First-principles data

We ran r2SCAN on monoclinic Ca2ScTaO6 (P21/m) (for T = 300 K) and found that its force from third-order IFCs as % of that from second-order IFCs at classical thermal displacements is 15, its percentage contribution of four-phonon processes to the scattering of heat-carrying phonons is 11 and its tunnelling contribution as a percentage of thermal conductivity is 14.

We ran r²SCAN + SOC on alpha-mercury(II) iodide and found that its Seebeck coefficient at zero doping and T = 600 K is -683 μV K⁻¹ and its Seebeck coefficient at zero doping and T = 900 K is -502 μV K⁻¹.

We ran HSE06 + SOC on cubic ZrIrBi (F-43m) and found that its intrinsic carrier concentration ni at T = 600 K is 9.9e+15 cm⁻³ and its intrinsic carrier concentration ni at T = 900 K is 2.6e+17 cm⁻³.

When cubic Cu7Ag (Fm-3m) is calculated with r2SCAN, the electron–phonon coupling constant λ is 0.14, the relative contribution of the three lowest phonon branches to λ is 16 %, the SC transition temperature (Tc) is 0.00 K, the Tc^aniso is 0.00 K, the phonon-enhanced Sommerfeld coefficient is 6.1 mJ/(K² mol of formula units) and the electronic density of states N(EF) for both spin directions is 0.28 per eV per atom.